First-principles data

Calculations on Mn3V2O8 (space group Cmce) (u: 3.5, double counting: following, bands: pbesol, kelvin: 600) with PBEsol+DMFT at 600 K with U = 3.5 eV yield a percentage of magnetic-ion-derived states at the poorer edge of the DMFT gap E_g, reported as 0 if E_g is zero or set by a wide band of 5 %.
With r²SCAN+DMFT at 600 K with a fixed double counting, we obtain for PtFe3 (space group Fm-3m) a percentage of magnetic-ion-derived states at the poorer edge of the DMFT gap E_g, reported as 0 if E_g is zero or set by a wide band of 0.00 % and a mean persistent Fe moment (DMFT) of 2.34 Bohr magnetons.